Calculated properties

Ti solute atom at the Σ3 (111) symmetric tilt grain boundary about [1-10] in fcc Ir, 1 solute atom per 0.77 nm² | RPBE (remark: only its sign in r2SCAN was checked against measurements) | solute-induced change in the work of separation per solute atom in the Rice-Wang model, lowest-energy site on either fracture surface (negative = embrittling) -0.31 eV
copper at the Σ7 (321)[-111] symmetric tilt grain boundary in body-centered cubic molybdenum, 1 solute atom per 0.93 nm² | DFT-r2SCAN (remark: only its sign was checked against measurements) | solute-induced change in the work of separation per solute atom in the Rice-Wang model, lowest-energy site on either fracture surface (negative = embrittling) -0.29 eV | segregation-induced change in ideal work of fracture per unit area, solute at its most stable site on either fracture surface -0.05 J m-2